{"compound": "monoclinic Na2HgSiSSe3", "space_group": "No. 8", "method": "r2SCANh", "theoretical band gap [eV]": 1.6}
{"compound": "orthorhombic CuSnZn2O4", "space_group": "No. 44", "system": "4 GPa", "method": "TASK", "theoretical band gap [eV]": 0.0}
{"compound": "orthorhombic MnRh2WO8", "space_group": "No. 65", "system": "biaxial ε∥ = -1.2%, (100) plane", "method": "OFR2", "theoretical band gap [eV]": 0.0}
{"compound": "SrHfSn2O6", "space_group": "F-43m", "method": "PBE0", "theoretical band gap [eV]": 4.7}
{"compound": "MnNi2Zn", "space_group": "R-3m", "method": "r²SCAN", "remark": "not the ground state", "theoretical band gap [eV]": 0.0}
{"compound": "tetragonal LaCoGa6", "space_group": "No. 123", "method": "HSE03", "theoretical band gap [eV]": 0.0}
{"compound": "CdZn2O3", "space_group": "P3m1", "system": "+2.25% biaxial strain in the (10-10) plane", "method": "GGA-PBEsol", "theoretical band gap [eV]": 0.0}
{"compound": "tetragonal Hf6ZrTiN2", "space_group": "No. 123", "system": "ordering with P4/mmm symmetry, 67% of pairs unlike", "method": "HSE", "theoretical band gap [eV]": 0.0}